r2SCAN+rVV10 run on CsKMgSnS4 (I222) finished: mixing energy relative to Cs2MgSnS4 and K2MgSnS4 in the I-42m structure = 13.19 meV/atom